Within GAM, As substituting for Se in Cu2HgSnSeTe3 (Cm) (1 in 4) (remark: doubtful: it includes the strain energy of another functional's geometry) is found to have a substitution energy of 0.93 eV.